Computed values

According to r2SCAN+U, manganese niobium oxide (MnNb2O6) (No. 60) has a rms displacement along one axis at 298 K (Mn) of 0.079 Å, a rms displacement along one axis at 298 K (Nb) of 0.063 Å and a rms displacement along one axis at 298 K (O) of 0.080 Å.

At the r²SCAN level, chalcopyrite CdGeP2 (No. 122) shows a rms displacement along one axis at 298 K (Cd) of 0.112 Å, a rms displacement along one axis at 298 K (Ge) of 0.085 Å and a rms displacement along one axis at 298 K (P) of 0.091 Å.

At the r2SCAN+U level, double perovskite Ba2NiMoO6 shows a rms displacement along one axis at 298 K (Ba) of 0.074 Å, a rms displacement along one axis at 298 K (Ni) of 0.067 Å, a rms displacement along one axis at 298 K (Mo) of 0.055 Å and a rms displacement along one axis at 298 K (O) of 0.080 Å.

According to r²SCAN, calcium ruthenium oxide (CaRu2O6) (No. 162) has a rms displacement along one axis at 298 K (Ca) of 0.087 Å, a rms displacement along one axis at 298 K (Ru) of 0.068 Å and a rms displacement along one axis at 298 K (O) of 0.087 Å.